Computed values

r2SCAN run on trigonal BaMnP2Se8 in P-3, #147 finished: formation energy = -0.61 eV per atom
r2SCAN run on orthorhombic Ti2VO6 (1 0 0) in Pnnm, #58, 7.0 Å film finished: CBM depth below vacuum = 5.35 eV